Simulation summary

ordered Zr0.75Ti0.25AuAl in C2/m
functional: r²SCAN
mean distance from Ti to its 14 nearest neighbours: 2.981 Å
mean distance from Zr to its 14 nearest neighbours: 3.041 Å